DFT results

We ran r2SCAN on Ga3SbS3 [Cm] and found that its computed band gap is 0.42 eV. When K2MoOBr5 [I4mm] is calculated with mBEEF, the computed band gap is 1.57 eV. We ran HSE06 on Cu3In2 [P-3m1] (in the Ag3In2 lattice) and found that its computed band gap is 0.00 eV. When TaNbPt2Pd8 [C2/m] (uniaxially strained by +1.5% along [100]) is calculated with HSE06, the computed band gap is 0.00 eV. We ran LDA on TaTiN2 [Cmc21] and found that its computed band gap is 0.00 eV. When Fr2CuAgO4 [Amm2] is calculated with HSE06, the computed band gap is 2.89 eV. When Mg2HgO3 [P-6m2] is calculated with M11, the computed band gap is 5.93 eV. When LiZn2AlS4 [I-42m] is calculated with mBJ, the computed band gap is 4.42 eV. We ran HSE06 on Mg4CuGa [I422] (-1.5% biaxial strain in the (100) plane) and found that its computed band gap is 0.00 eV. When ZrPtSe3Te [P3m1] is calculated with HSE06+D3(BJ), the computed band gap is 0.00 eV. We ran rev-vdW-DF2 on TeSe2 [C2] (at a pressure of 4 GPa) and found that its computed band gap is 0.00 eV. When Sr2RuH6 [Fm-3m] is calculated with QSGW, the computed band gap is 4.58 eV.